Simulation summary

compound, space group, functional, remark, "computed lowest unoccupied minus highest occupied band energy on the Brillouin-zone sampling grid (can exceed the band gap, 0 if smaller than 0.1 eV) [eV]"
Ba2ScVO6, Fm-3m, r²SCAN, -, 1.55
AgCuNiO2, Pnma, PBE+U, -, 0.00
Ba2MnTaO6, I4/mmm, r²SCAN, -, 0.00
CaNi2O4, P2/c, r²SCAN, -, 0.23
Ba3Ni2Ge4O14, C2, PBE+U, -, 0.77
V2S3O9, P1, r²SCAN, -, 0.95
Rb4NiCo2O6, P-1, PBE+U, -, 1.83
Sr2Er2Cr4O11, Cmmm, r²SCAN, 4f levels left out, 0.34
K2Cr2B2O7, P1, PBE+U, -, 1.29
La2CoCrO6, R-3, r²SCAN, -, 1.14
EuRe4Ge2, Pnnm, PBE+U, -, 0.00
Li2Co2TeO6, C2/m, PBE+U, -, 1.51
HgNi2O4, Fd-3m, PBE+U, -, 0.00
MnZr3O4F6, Fm-3m, PBE+U, -, 3.36
CaCr4Au, P2_1/m, GGA-PBE, -, 0.00